First-principles data

crystal & theory & remark & result \\
\hline
fcc Pt(111) on hexagonal BeO(0001)B, coincidence cell 3 & r2SCAN+rVV10 with HSE06 band edges & this method failed a lab check: a barrier's change between two metals on one substrate & electron barrier 5.51 eV; hole barrier 4.08 eV \\
hexagonal Ti(0001) on rhombohedral BiAlO3(11-20) & r2SCAN+rVV10 with HSE06 band edges & this method failed a lab check: a barrier's change between two metals on one substrate & electron barrier 0.728 eV; hole barrier 2.95 eV \\
hexagonal Hf(10-11) on cubic SrZrO3(110) & r2SCAN+rVV10 with HSE06 band edges & this method failed a lab check: a barrier's change between two metals on one substrate & electron barrier 0.259 eV; hole barrier 4.59 eV \\
Im-3m V(110) on Fm-3m LaP(100), fit 2 & r2SCAN+rVV10 with HSE06 band edges & this method failed a lab check: a barrier's change between two metals on one substrate & electron barrier -0.571 eV; hole barrier 0.646 eV \\
Y(0001)–GaSe monolayer interface & r2SCAN+rVV10 with HSE06 band edges & the sheet didn't stay whole; this method failed a lab check: a barrier's change between two contacts, against spectra & electron barrier 1.95 eV; hole barrier 1.04 eV \\
hexagonal Nb2AlC(0001) on orthorhombic SiSe2(110), coincidence cell 4 & r2SCAN+rVV10 with HSE06 band edges & this method failed a lab check: a barrier's change between two metals on one substrate & electron barrier 1.16 eV; hole barrier 1.50 eV \\
anti-ThCr2Si2-type Gd2BiO2(001) on perovskite GdScO3(001) & r2SCAN+rVV10 with HSE06 band edges & this method failed a lab check: a barrier's change between two metals on one substrate; 4f levels left out & electron barrier 2.05 eV; hole barrier 4.24 eV \\
cubic TiN(100) on cubic RbI(100) & r2SCAN+rVV10 with HSE06 band edges & this method failed a lab check: a barrier's change between two metals on one substrate & electron barrier 1.17 eV; hole barrier 3.43 eV \\
bcc Nb(111) on rhombohedral MnTiO3(0001) & r2SCAN+rVV10 with HSE06 band edges & this method failed a lab check: a barrier's change between two metals on one substrate & electron barrier 0.720 eV; hole barrier 2.64 eV \\
cubic TaC(100) on thortveitite-type In2Si2O7(010) & r2SCAN+rVV10 with HSE06 band edges & this method failed a lab check: a barrier's change between two metals on one substrate & electron barrier 0.679 eV; hole barrier 4.10 eV \\
Pt(111) coating on SnO2(110) & r2SCAN+rVV10 with HSE06 band edges & - & electron barrier 0.522 eV \\
marcasite-type NiSb2(110) on orthorhombic CaZrO3(010), coincidence cell 2 & r2SCAN+rVV10 with HSE06 band edges & this method failed a lab check: a barrier's change between two metals on one substrate & electron barrier 2.12 eV; hole barrier 3.52 eV \\
Ta2Se–α-In2Se3 monolayer (tetrahedral In down) interface & r2SCAN+rVV10 with HSE06 band edges & this method failed a lab check: a barrier's change between two contacts, against spectra & electron barrier 0.119 eV; hole barrier 1.42 eV \\
AlB2-type YSi2(10-11) on tetragonal Ba2SnO4(001), coincidence cell 2 & r2SCAN+rVV10 with HSE06 band edges & this method failed a lab check: a barrier's change between two metals on one substrate & electron barrier 0.831 eV; hole barrier 3.59 eV \\
Ni(100)–ZrSe3 monolayer interface & r2SCAN+rVV10 with HSE06 band edges & the sheet didn't stay whole; this method failed a lab check: a barrier's change between two contacts, against spectra & electron barrier 0.155 eV; hole barrier 1.07 eV \\
PtTe–α-In2Se3 monolayer (octahedral In down) interface & r2SCAN+rVV10 with HSE06 band edges & this method failed a lab check: a barrier's change between two contacts, against spectra & electron barrier -0.196 eV; hole barrier 1.73 eV \\